Computed values

Compound	Space group	Case	Method	Result
Pt4V3Ta	I4/mmm	-	HSE06	density of states within about 0.4 eV of the Fermi energy 0.459 states/eV per atom; isotropic shear modulus μ (Hill approximation) 156.7 GPa; Young's modulus (Voigt–Reuss–Hill average) 393.8 GPa; highest phonon frequency at q = 0 for the cell used in the calculation 255.2 cm-1; formation energy referenced to the P4/mmm phases of VPt and TaPt -6.949 meV per atom; Poisson's ratio (Voigt–Reuss–Hill average) 0.257
Ca2CuAuZn4Sn2	Amm2	-	r²SCAN	density of states within about 0.4 eV of the Fermi energy 0.382 states/eV per atom; isotropic shear modulus μ (Hill approximation) 21.69 GPa; Young's modulus (Voigt–Reuss–Hill average) 58.79 GPa; highest phonon frequency at q = 0 for the cell used in the calculation 231.3 cm-1; formation energy referenced to the I4mm phases of CaAuZn2Sn and CaCuZn2Sn -5.972 meV per atom; Poisson's ratio (Voigt–Reuss–Hill average) 0.355
Nb3TaB2C2	Cm	-	WC	density of states within about 0.4 eV of the Fermi energy 0.370 states/eV per atom
Ni4LaGe	Cmmm	-	r²SCAN	density of states within about 0.4 eV of the Fermi energy 0.626 states/eV per atom; highest phonon frequency at q = 0 for the cell used in the calculation 282.1 cm-1
NbHfSi4C6	Cm	-	SCAN+rVV10	density of states within about 0.4 eV of the Fermi energy 0.296 states/eV per atom
Sn2Mo2SSe7	P3m1	-	rVV10	density of states within about 0.4 eV of the Fermi energy 0.373 states/eV per atom
Cd2Au2La	Fmmm	-	OFR2	density of states within about 0.4 eV of the Fermi energy 0.526 states/eV per atom
CuPdCs2Cl6	I4/mmm	-	WC	density of states within about 0.4 eV of the Fermi energy 0.341 states/eV per atom
Bi2LaSb	C2/m	-	HISS	density of states within about 0.4 eV of the Fermi energy 0.452 states/eV per atom
Cu2FeSr3O6	C2/m	constrained to the Ca3FeCu2O6 lattice	LDA	density of states within about 0.4 eV of the Fermi energy 0.288 states/eV per atom; spin polarization near E_F -55.55 %; largest local spin magnetic moment μ_spin 2.518 μ_B
TiNb5CN5	P3m1	-	r²SCAN-L	density of states within about 0.4 eV of the Fermi energy 0.434 states/eV per atom
ScPdCu4	F-43m	-	r²SCAN	density of states within about 0.4 eV of the Fermi energy 0.523 states/eV per atom; highest phonon frequency at q = 0 for the cell used in the calculation 339.7 cm-1
Hf4S5Te3	Pm	-	rVV10	density of states within about 0.4 eV of the Fermi energy 0.165 states/eV per atom; isotropic shear modulus μ (Hill approximation) 19.71 GPa; Young's modulus (Voigt–Reuss–Hill average) 49.12 GPa; Poisson's ratio (Voigt–Reuss–Hill average) 0.246
Rh2PtCu3	Pm	-	r²SCAN+SOC	density of states within about 0.4 eV of the Fermi energy 1.025 states/eV per atom
Nb5W3	R32	-	LDA	density of states within about 0.4 eV of the Fermi energy 1.058 states/eV per atom; highest phonon frequency at q = 0 for the cell used in the calculation 248.2 cm-1
Sn3Ge2Pb7	Cm	-	r²SCAN+rVV10	density of states within about 0.4 eV of the Fermi energy 0.217 states/eV per atom